Computed values

[r2SCAN] Sc3RhGa3Sn2 (P-62m): states at Fermi level with spin-orbit coupling = 0.28 per eV per atom